## diamond-cubic germanium, iron at an interstitial site, at the measured lattice, charge +1, spin 3/2, about C3v symmetry, nucleus: Fe with 10 Ge at 2.52 to 2.92 Å, part of the defect and with the most spin
hybrid DFT (HSE06) results
remark: transition-metal guests' couplings missed their lab check; the orbital term is left out, and may be large
⁵⁷Fe hyperfine coupling constant A1 (principal values A1, A2, A3 in order of increasing magnitude): -10.3 MHz
⁵⁷Fe hyperfine coupling constant A2 (principal values A1, A2, A3 in order of magnitude): -15.8 MHz
⁵⁷Fe HFC tensor eigenvalue of greatest magnitude: -15.8 MHz
core-polarization contribution to the ⁵⁷Fe isotropic hyperfine coupling constant: -30.7 MHz